Al2TeS2 (I4_1md)
functional: r2SCAN+rVV10
gap slope with pressure: -20.5 meV/GPa
calculated gap slope with log volume: 0.67 eV
calculated least direct gap slope with log volume: 1.99 eV
hydrostatic bulk modulus: 32.9 GPa

RaPuO4(OH)·H2O (P-1)
functional: r2SCAN+U
nearest neighbours (O–H): 0.97 Å
nearest neighbours (Pu–O): 1.86 Å
nearest neighbours (Ra–O): 2.73 Å

Fe4LuRaO7 (P1)
functional: HSE
calculated band gap: 2.11 eV

AlAg2 (Cm)
functional: r²SCAN
resistivity times mean free path along worst axis: 14.5 ×10⁻¹⁶ Ω m²

Sc3IrIn2Al3 (P-62m)
functional: r²SCAN
calculated band gap with spin-orbit coupling: 0.00 eV

SrGeTeO6 (P-31c)
functional: r²SCAN
bulk modulus: 112 GPa

AlInZnTe4 (I-4)
functional: r2SCAN+rVV10
quadrupole coupling size (In): 6.57 MHz
highest NQR line (In): 1.10 MHz
field gradient Vzz (Al): 0.089 ×10²¹ V/m²
field gradient's asymmetry (Al): 0.00
quadrupole coupling size (Al): 0.316 MHz
highest NQR line (Al): 0.095 MHz

Ru3P2 (P-3m1)
functional: r²SCAN
states at the Fermi level per eV per atom of its element (Ru 4d): 0.58
states at the Fermi level per eV per atom of its element (P 3p): 0.11

TaMgLaSrO6 (Pc)
functional: r2SCAN+SOC
r2SCAN gap with the coupling: 4.60 eV

InTe2Se (P2_1/m)
functional: r2SCAN+rVV10
field gradient Vzz (In): -13.2 ×10²¹ V/m²
field gradient's asymmetry (In): 0.41
quadrupole coupling size (In): 247 MHz
highest NQR line (In): 40.7 MHz
field gradient Vzz (Se): -9.41 ×10²¹ V/m²
field gradient's asymmetry (Se): 0.91

Nd2O2Te (I4/mmm)
functional: r²SCAN
remark: 4f levels left out
gap slope with pressure: 26.9 meV/GPa
calculated gap slope with log volume: -2.08 eV
hydrostatic bulk modulus: 77.3 GPa

Bi2PtPd9 (P4/mmm)
functional: r²SCAN
field gradient Vzz (Bi): -6.46 ×10²¹ V/m²
field gradient's asymmetry (Bi): 0.00
quadrupole coupling size (Bi): 65.9 MHz
highest NQR line (Bi): 11.0 MHz